crystal  symmetry  case  method  remark  result
Ti5Si3  P63/mcm  Mn5Si3-type structure, in shear on (01-10) along [0001], other stresses relaxed  RPBE  -  true shear stress (at 1.4% shear strain) 1.26 GPa; true shear stress (at 3.5% shear strain) 3.13 GPa; true shear stress (at 7% shear strain) 6.14 GPa; true shear stress (at 10.5% shear strain) 8.96 GPa; true shear stress (at 14% shear strain) 11.6 GPa; true shear stress (at 17.5% shear strain) 13.9 GPa
amorphous In-Ga-Zn oxide (In:Ga:Zn = 4:1:1)  -  O atom (bonded to 2 In and 2 Zn at 1.96 to 2.24 Å), defect-free, quenched sample 6  r2SCAN with semicore states  such values missed their lab check; a learned potential made the glass  quadrupole coupling C_Q of ¹⁷O -1.04 MHz
single Ag atom adsorbed on Nb(100)  -  -  transition-state theory on PBEsol with r2SCAN+rVV10's prefactor  the same calculation in r2SCAN+rVV10 missed its lab check on barriers  rate per path of hopping in the easiest direction (25 °C) 680 s⁻¹; rate per path of hopping in the easiest direction (100 °C) 53000 s⁻¹; rate per path of hopping in the easiest direction (250 °C) 7.6e+06 s⁻¹; rate per path of hopping in the easiest direction (400 °C) 1.2e+08 s⁻¹
a-InGaZnO (In:Ga:Zn = 2:1:1)  -  O atom (bonded to 4 In; 2.87 Å from the defect) at an O vacancy holding two H (charge 0; as two H on metals; the missing O was bonded to 1 In, 2 Ga and 1 Zn; nearest metals Ga at 1.7 Å, Zn at 1.8 Å, In at 2.2 Å, Ga at 3.1 Å and In at 3.7 Å)  r2SCAN  not checked against measurements; a learned potential made the glass; with the core hole its sign may differ  initial-state O 1s binding-energy shift (relative to its element's mean in the defect-free film) -0.03 eV; initial-state O 1s binding-energy shift (relative to the same atom without the defect) 0.12 eV
the gas-phase reaction Ru(cyclo[CHCHCHCHN])(EtCp) + Si(NH2)4 → Ru(cyclo[CHCHCHCHN])(NH2) + Si(NH2)3(cyclo[C(CH2CH3)CHCHCHCH])  -  second reactant: a molecular model of an amino group; surface modeled: silicon nitride  ωB97X-D3(BJ)  -  reaction entropy at 298 K and 1 bar 44.5 J/(mol K); zero-point contribution to the reaction enthalpy -8.8 kJ/mol
gallium phosphide (GaP)  F-43m  P knock-on, [1 0.08 0.09] recoil in a 144-atom cell at 0 K, 4-fold Ga coordination, launched 55° from the vector to a bonded neighbour, initial line of flight passing 1.4 Å from the Ga atom 4.3 Å ahead  r2SCAN molecular dynamics  not checked against measurements  threshold displacement energy (for any lasting damage) 15.0 eV; threshold displacement energy (for a Frenkel pair, not necessarily of the struck atom) 15.0 eV
ferroelectric t-PbZr0.5Ti0.5O3(001) (P4mm) between (001)-oriented gold plates with no voltage across them  -  t = 17 cation planes, (Zr,Ti)O2 at both ends, ordered alloy, fcc Au electrode adopting the film lattice, abrupt interfaces, monodomain  r2SCAN+rVV10  the same calculation in HSE06 missed its lab check; sensitive to the k-mesh  electron barrier (interface that the polarization points away from) 2.05 eV; electron barrier (interface that the polarization points toward) 0.83 eV; hole barrier (interface that the polarization points away from) 0.77 eV; hole barrier (interface that the polarization points toward) 1.98 eV
added nitrogen atom in amorphous Ti35Al15N50  -  mean of the values at each cell's most stable position  r2SCAN  a learned potential made the glass  distance from N to the nearest host atom 1.90 Å; coordination number of N 5.7
fluorinated hexagonal La2O3(0001) with F in a reconstructed form, after substituting 2 F for each of 2.5 O per nm²  -  cell area 1.20 nm²  r2SCAN+rVV10  a rebuilt layer, which a real surface needn't reach; from a provisional projection  mean ICOHP of the intact back bonds to F, O before the modification (surface La bonded to 1 F of the added atoms) -3.05 eV; mean ICOHP of the intact back bonds to F, O after the modification (surface La bonded to 1 F of the added atoms) -3.36 eV
a-SiO2 surface at a coverage of 4.1 OH/nm²  -  band of the Si-O stretch of O bonded to Mo and Si (mixed with the antisymmetric Mo-O stretch of O bonded to Mo and Si; one mode per cell) at the reacting site after the step O-H* + O-MoOCl3* → (O)2MoOCl2* + HCl (earlier: MoOCl4 binds at O-H and loses Cl as HCl), simulation cell of 1.5 nm²  PBEsol  not checked against measurements; one small patch, and a learned potential made the glass; another conformer than in r2SCAN+rVV10; the product may have lower forms  infrared intensity (per cell, field normal to the surface) 13 km/mol
Si vacancy near the interface of nitrided SiO2 on the polar faces of 4H-SiC  -  3.2 Å into the 4H-SiC from interface 1, the Si face, (0001), of 4H-SiC against nitrided SiO2, at a site bonded to 4 C  r2SCAN  one site in one model; shallow levels aren't counted; the defect moves or rebonds away from this site; its rebonding leaves an atom further out short of a bond  stable charge with the Fermi level at the VBM of 4H-SiC 2 e; stable charge with the Fermi level at the CBM of 4H-SiC -3 e
clean Mo(211) surface after uptake of 6.2 N atoms/nm²  -  cell area 0.97 nm²  r2SCAN+rVV10  r2SCAN+rVV10's magnetism here may be an artefact  number of broken back bonds in the cell 0
aq. H2O2 oxidation of Ge(OH)F2-SiH3 (Ge-Si bond, SiGe cluster model)  -  3 additional explicit water molecules, 1 M etchant, stepwise oxidation  LC-ωPBE-D3(BJ)/SMD//B3LYP-D4  this method missed its lab check  Gibbs energy of the fourth intermediate relative to the separated reactants (with the bond broken and nothing in its place, 25 °C) -20.6 kJ/mol; Gibbs energy of the fifth transition state relative to the separated reactants (Ge-O forms, O-O breaks and 3 H transfers, 25 °C) 87.0 kJ/mol; Gibbs energy of the product complex relative to the separated reactants (25 °C) -425.1 kJ/mol
the aqueous half-reaction [Ni(NH3)2(H2O)4]³⁺ + e⁻ ⇌ [Ni(NH3)2(H2O)4]²⁺  -  -  r2SCAN-D4/SMD//B3LYP-D4 with no outer waters and a literature proton hydration energy  the same calculation in ωB97M-V/SMD missed its lab check; the method's mean absolute error on like measurements is 0.26 V  standard reduction potential vs SHE 2.15 V
a-InGaZnO (In:Ga:Zn = 1:3:2)  -  O atom (bonded to 1 In, 1 Ga and 2 Zn; 3.40 Å from the defect) at interstitial H (charge +1; as a hydroxyl; nearest metals Ga at 2.4 Å, Zn at 2.6 Å, Ga at 2.7 Å, Ga at 2.9 Å and Zn at 3.0 Å)  LAK on r2SCAN geometries  such values missed their lab check; a learned potential made the glass  quadrupole coupling C_Q of ¹⁷O -1.97 MHz
GaAl7N8  Cm  Ca on Al's site, an ordered alloy, on the 2a site with 4 N neighbours at a mean 1.90 Å  DD-RSH-CAM  -  distance from the Ca atom to its nearest neighbour, N (charge +2) 2.20 Å; displacement of the Ca atom from the lattice site (charge +2) 0.15 Å; distance from the Ca atom to its nearest neighbour, N (charge +1) 2.18 Å; displacement of the Ca atom from the lattice site (charge +1) 0.15 Å; distance from the Ca atom to its nearest neighbour, N (charge 0) 2.18 Å; displacement of the Ca atom from the lattice site (charge 0) 0.12 Å